First-principles data

rhombohedral Al1 Ba1 in R-3m, No. 166 by r2SCAN+rVV10 => NN Al–Al separation 2.64 angstrom, closest Ba–Al contact distance 3.59 angstrom
zinc telluride (ZnTe), nearest-neighbor H_i–V_Te pair by HSE06 (remark: the host may rearrange around v_Te–H_i(-1); v_Te–H_i can rearrange into a lower defect; shallow levels aren't counted) => most negative stable charge state -1 e
tetragonal ordered Mg0.5Zn0.5SnAs2 in I-4, No. 82, Mg_Zn, at the allowed chemical potentials that minimize its formation energy by r2SCAN+rVV10 with HSE06 band edges => defect formation energy of the 0 charge state for E_F at the valence band edge -0.05 eV
NaPrO2 in I41/amd, Cl on O's site, in the growth that favours it most by r2SCAN with HSE06 band edges (remark: further charges may be stable) => defect formation energy of the +1 charge state for E_F at the valence band edge -1.43 eV, defect formation energy of the -1 charge state for E_F at the valence band edge 8.07 eV